Simulation summary

Compound & Symmetry & Theory & E$_{form}$ [eV per atom] \\
\hline
Mn$_{2}$GaO$_{4}$ & P4$_{1}$22, tetragonal & r²SCAN+U & -2.09 \\
ScMn5Ga7 & Imm2 & r²SCAN & -0.25 \\
SrRhGeH & P4/nmm, tetragonal & r²SCAN & -0.78 \\
Cs$_{2}$CoPt$_{2}$Se$_{4}$ & Fmmm, orthorhombic & r²SCAN+rVV10 & -0.76 \\
ScRuGa & P$\bar{6}$2m, hexagonal & r²SCAN & -0.67 \\
YSc$_{5}$Ni$_{4}$ & P4/mmm, tetragonal & r²SCAN & -0.34 \\
Ti$_{2}$FeNiPd$_{2}$Al$_{2}$ & P$\bar{4}$m2, tetragonal & r²SCAN & -0.61 \\
LaCmV$_{2}$O$_{8}$ & I$\bar{4}$m2, tetragonal & r²SCAN & -3.22 \\
NH4AlBP2O8(OH) & P21/c & r²SCAN & -1.98 \\
Ca$_{6}$AgIn$_{2}$ & P4$_{2}$/mnm, tetragonal & r²SCAN & -0.39 \\
HfNbSi & Pnma & r²SCAN & -0.77 \\
Hf$_{2}$ON$_{2}$ & Cc, monoclinic & r²SCAN & -2.40 \\
LaAg$_{4}$Al$_{8}$ & I4/mmm, tetragonal & r²SCAN & -0.19 \\
WNiP$_{8}$ & P$\bar{3}$1c, trigonal & r²SCAN & -0.27 \\
RbFe$_{3}$(CO$_{3}$)$_{4}$ & C2, monoclinic & r²SCAN+U & -1.62 \\
SrCuZn6 & P4/mmm & r²SCAN & -0.12 \\
SrAg$_{3}$Cd$_{2}$ & P6/mmm, hexagonal & r²SCAN & -0.23 \\
Sc2Zr4In3C3 & C2/c & r²SCAN & -0.78 \\
ZnAm6Si2S14 & P3 & r²SCAN & -1.58 \\
KBrF$_{2}$ & R$\bar{3}$m, rhombohedral & r²SCAN & -1.87 \\
FeNi3Cu & P21/m & r²SCAN & -0.01 \\
Y$_{2}$RuIr & P4/mmm, tetragonal & r²SCAN & -0.59 \\
SrAgAlF$_{6}$ & P$\bar{3}$1c, trigonal & r²SCAN & -3.35 \\
MnAu$_{5}$ & P4/mmm, tetragonal & r²SCAN & -0.12 \\
CaPtZn2 & Cmcm & r²SCAN & -0.66 \\
Ca$_{2}$ThPuN$_{4}$ & P2/m, monoclinic & r²SCAN & -1.52 \\
SrLaGe$_{3}$ & Cmcm, orthorhombic & r²SCAN & -0.69 \\
Na$_{2}$UGeTe$_{4}$ & P2/m, monoclinic & r²SCAN+rVV10 & -0.83 \\
Y$_{3}$PdAl$_{3}$Sn$_{2}$ & P$\bar{6}$2m, hexagonal & r²SCAN & -0.78 \\
Zr3PdC & Cmcm & r²SCAN & -0.73 \\
C$_{26}$H$_{26}$N$_{2}$O$_{3}$S & P1, triclinic & r²SCAN+rVV10 & -0.13 \\
Ca2Ir3Sn & R-3m & r²SCAN & -0.52 \\